Experimentally, MgSiN2 (Pna21) at ambient pressure has a density of 3140 kg/m³ (ceramic, 300 K). r2SCAN predicts that chalcopyrite magnesium silicon nitride in I-42d, no. 122 (P = 20 GPa) has a lattice constant a of 4.530 Å, a lattice constant c of 7.493 Å, a density of 3.474 g/cm³, a mean distance to the nearest neighbour of 1.789 Å, a shortest distance from N to its first shell of neighbours of 1.711 Å and a longest distance from N to its first shell of neighbours of 1.711 Å.
AM05+SOC predicts that ZrAgCu in P-6m2, no. 187 has a formation energy of -0.1 eV/atom.
LDA (VWN) predicts that beta-cobalt aluminide has a density of states within about 0.4 eV of the Fermi level of 0.508 states/eV per atom.
vdW-DF3-opt1 predicts that RhGeO4 in Cmmm (+2% uniaxial strain along [010], other dimensions held) has a theoretical band gap of 0.0 eV.
PBEsol predicts that Ti4LiCu in Cmmm, no. 65 (remark: doubtful: it relaxed to a cell whose proportions differ from the given one's by over 8%) has a volume of 15 Å³/atom.
PET-OMat-S (machine-learned potential) gives Y3Si2 in P4/mbm, no. 127 a shear modulus (Hill average) of 41.07 GPa, a Young's modulus (Hill average) of 103.7 GPa, an elastic constant C11 of 133.2 GPa, an elastic constant C12 of 40.18 GPa, an elastic constant C13 of 53.71 GPa and an elastic constant C33 of 96.55 GPa.
PET-OMAD-S (machine-learned potential) predicts that VIr2Rh in P4/mmm, no. 123 ((110)-plane biaxial strain: +1%) (remark: without LO-TO splitting) has a highest zone-center phonon frequency of 215 cm-1.
SCAN+rVV10 gives Ba4MgCd in P4/mmm a density of states within about 0.2 eV of the Fermi level of 0.972 states/eV per atom.